## orthorhombic MnFe<sub>4</sub> in Fmmm, #69
rMS-RPBEl results
magnetic moment: 1.90 μB/atom

## tetragonal LaCo<sub>2</sub>SiP in I4mm, #107, (100) surface plane, 5.9 Å film
r2SCAN results
magnetic moment: 0.03 μB/atom